Computed values

According to LC-ωPBE, CaMnSi<sub>2</sub>O<sub>6</sub> in R-3, no. 148 has a magnetic moment per atom of 0.50 Bohr magnetons per atom.